First-principles data

According to BLYP, RhCuAl2 (space group P4mm) (+2% biaxial strain in the (001) plane) has an average DOS within approximately ±0.2 eV of the Fermi level of 0.464 states/eV per atom, an average Fermi velocity of 5.111 10⁵ m/s, a strain energy per atom of 6.244 meV atom⁻¹ and a mean biaxial stress (tension positive) of 3.304 GPa.
According to r2SCAN, monoclinic MgZn$_{2}$O$_{3}$ (space group Cm) (Cm site ordering, fraction of unlike pairs = 44%) (remark: doubtful: it includes the strain energy of another functional's geometry) has a heat of formation of -2.08 eV/atom.